DFT results

- FrLi3S2 in P-3m1: r2SCAN meta-GGA a-axis lattice constant 5.953 Å, unit-cell parameter c 6.575 Å, D_calc 2.534 g/cm³, mean NN distance 2.509 Å, distance from sulfur to the closest atom in its first coordination shell 2.228 Å, maximum first-shell S–neighbour separation r_max 2.228 Å
- ordered Al0.5Ga0.5VO4 in Cm: r2SCAN meta-GGA computed smallest direct gap 2.705 eV
- SrNi2Ge in P6_3/mmc: r2SCAN meta-GGA ΔH_f -0.41 eV per atom
- IrCu2Ga in P4/mmm: MACE-MPA-0 (machine-learned potential) Voigt–Reuss–Hill shear modulus 57.44 GPa, E_Hill 156.1 GPa, second-order elastic constant C11 230.2 GPa, second-order elastic constant C12 194.4 GPa, second-order elastic constant C13 144.0 GPa, second-order elastic constant C33 240.1 GPa
- Cs2RbK3At6 in Cm: N12 computed VBM–CBM gap 2.94 eV
- In3GaAl3P7 in R3m: DFT (PBEsol) polycrystalline shear wave velocity 3.237 km s⁻¹, elastic Debye temperature θ_D 380.7 K
- Cs2ZnSnCl6 in Fm-3m: HSE06 hybrid DFT D_calc 3.687 g/cm³, mean NN distance 2.777 Å, a-axis lattice constant 10.61 Å, average distance from the Zn site to its 6 nearest neighbors 2.494 Å
- Zn6TeS4Se in Cm: DFT (PBEsol) electron effective mass m* 0.14 m0
- Hf2O in Pnnm: DFT (PBEsol) electrical resistivity at 300 K 28.0 micro-ohm cm
- LiPd2In in Fm-3m: PET-OMAD-S (machine-learned potential) (remark: without LO-TO splitting) highest-frequency Γ mode without LO–TO splitting 356 1/cm
- Nb2MoIn9 in Fmmm: DFT (PBEsol) bulk modulus B_0 106 GPa
- ordered MgSn0.5Si0.5N2 in I-42m, at 15 GPa: r2SCAN meta-GGA ΔV/V_0 -7.417 %
- YScCu2O2Se2 in P4mm: SevenNet-0+D3(BJ) (machine-learned potential) Voigt–Reuss–Hill shear modulus 28.75 GPa, E_Hill 79.06 GPa, second-order elastic constant C11 178.5 GPa, second-order elastic constant C12 82.10 GPa, second-order elastic constant C13 77.59 GPa, second-order elastic constant C33 131.1 GPa
- LaHgO6I in P312: r²SCAN+D3(BJ) ΔH_f -1.40 eV per atom
- Ta2O5 in Pmmn, -3% biaxial strain in the (001) plane: r²SCAN+SOC elastic strain energy 38.28 meV/atom, average in-plane stress (tensile positive) -14.37 GPa
- K in Im-3m, +1% biaxial strain in the (001) plane: AM05 density of electronic states g(E) within roughly 0.2 eV on either side of the Fermi level 0.757 states/eV per atom, Fermi velocity averaged over the Fermi surface 8.244 10⁵ m/s, elastic strain energy 0.122 meV/atom, average in-plane stress (tensile positive) 0.035 GPa
- Ga2InAsSb2 in Imm2: vdW-DF-C09 (remark: without LO-TO splitting) highest-frequency Γ mode without LO–TO splitting 228 1/cm
- Ti4C2AsSe in P-6m2: r²SCAN+SOC computed VBM–CBM gap 0.00 eV
- RbKAg2Se2 in P4mm: vdW-DF-C09 softest optical mode frequency at q = 0 (negative if unstable) 29.07 1/cm
- BaSr2MgAg2 in I4mm: DFT (PBEsol) density of electronic states g(E) within roughly 0.4 eV on either side of the Fermi level 0.788 states/eV per atom, Voigt–Reuss–Hill shear modulus 13.02 GPa, E_Hill 33.50 GPa, highest Gamma-point phonon wavenumber of the calculated cell 160.4 1/cm, E_mix (ref. Ba3MgAg2 and Sr3MgAg2, both P4/mmm) 2.510 meV/atom, Hill-averaged Poisson ratio 0.287
- TaIrPtNi in I-4m2: HSE06 hybrid DFT (remark: without LO-TO splitting) highest-frequency Γ mode without LO–TO splitting 216 1/cm
- AgNi5 in Pmmm: BEEF-vdW magnetization M 0.49 μB per atom
- TiAl in P-6m2: LAK density of electronic states g(E) within roughly 0.2 eV on either side of the Fermi level 1.142 states/eV per atom, Fermi velocity averaged over the Fermi surface 3.203 10⁵ m/s
- BaScSe2 in R-3m: SCAN density of electronic states g(E) within roughly 0.2 eV on either side of the Fermi level 0.499 states/eV per atom, Fermi velocity averaged over the Fermi surface 4.749 10⁵ m/s
- SrPdF6 in Fm-3m: DFT-LDA ε(0) 4.0
- HfTaSi in P4/nmm: DFT (PBEsol) density of electronic states g(E) within roughly 0.4 eV on either side of the Fermi level 0.434 states/eV per atom
- InAlWO6 in P-31c, +2% biaxial strain in the (0001) plane: r2SCAN meta-GGA softest optical mode frequency at q = 0 (negative if unstable) 102.9 1/cm, average electronic part of the relative permittivity 4.684, long-wavelength index of refraction (isotropic average) 2.164, birefringence (n_e − n_o) -0.139
- In2GaN3 in P-3m1, +2% biaxial strain in the (0001) plane, other dimensions held: DFT-LDA (remark: doubtful: the gap is so narrow that the bands may be crossed or inverted) computed VBM–CBM gap 0.04 eV
- MgCdZnSe3 in R3m: DFT (PBEsol) directional harmonic mean hole mass ⟨1/m_h*⟩⁻¹ 0.294 m0, Voigt–Reuss–Hill shear modulus 17.21 GPa, E_Hill 46.59 GPa, second-order elastic constant C11 76.41 GPa, second-order elastic constant C12 42.07 GPa
- AgCuGa2O4 in P-6m2: PBEsol+U (remark: without LO-TO splitting) highest-frequency Γ mode without LO–TO splitting 717 1/cm
- LaAuSi in P6_3mc: HISS+SOC (remark: doubtful) computed VBM–CBM gap 0.00 eV
- Ba3Sb2O8 in R-3m, +2.4% biaxial strain in the (0001) plane: HSE06 hybrid DFT (remark: without LO-TO splitting) highest-frequency Γ mode without LO–TO splitting 794 1/cm